{"compound": "AgZn5C3", "space_group": "Pmc21", "method": "DFT (r2SCAN)", "energy of formation [eV per atom]": 0.0}